DFT results

According to r²SCAN, a neutral As vacancy in Al3AsSb2 (space group I-4m2) (54-atom cell) has a mean outward shift of the defect site's first shell of neighbours of -0.131 Å and a largest shift of a host atom of 0.200 Å. At the PBEsol+DMFT level, the (101) face of CaLaCo4P4 (space group P4/mmm, No. 123) (14.2-Å-thick slab) shows a largest lasting moment of a d shell in the paramagnet of 0.386 μB, a largest instantaneous moment of a d shell of 1.399 μB and a mass enhancement of the quasiparticles of 1.450. At the GGA-PBEsol level, Re substituting for Mn in MnFe4B2P (space group Fmmm) (1 in 4) shows a substitution energy of 1.60 eV. At the HISS level, a two-dimensional structure of Hf3TiS5Se3 shows a calculated widest gap near the Fermi level of 1.423 eV and a calculated gap between filled and empty levels of 1.423 eV. According to r²SCAN, the (110) face of Zr4CoAg (space group P4/mmm, No. 123) (6.8-Å-thick slab) has a density of states within about 0.2 eV of the Fermi level of 1.012 states/eV per atom, a spin polarisation near the Fermi level of 18.71 % and a largest spin moment on one atom of 1.467 μB. According to r²SCAN, Bi substituting for Te (site 1 of 3) in Mg2CdTe3 (space group Cc) (1 in 18) has a calculated widest gap near the Fermi level of 1.316 eV and a calculated gap between filled and empty levels of 0.338 eV. According to HSE, YPdAu4 (space group R3m, No. 160) has an energy of formation of -0.59 eV per atom. According to GGA-PBEsol, MgCd3Zn2Te2S4 (space group Cm) has an energy of mixing from MgCd3Zn2S6 and MgCd3Zn2Te6 in the Cm structure of 24.66 meV/atom and a hole mass (harmonic mean over directions) of 0.322 m_e.